[HSE06] Cu₆SnWSe₈ (F4̄3m, no. 216), manganese-for-copper substitution, 1 in 24 (remark: doubtful): theoretical largest energy gap near the Fermi level = 0.828 eV, theoretical gap between the highest occupied and lowest unoccupied levels = 0.828 eV
[HSE06] NiCu3O6 (Cmmm), N substituting for O (4-fold site), 1 in 18 (remark: doubtful: it includes the strain energy of another functional's geometry): substitution energy E_sub = 4.62 eV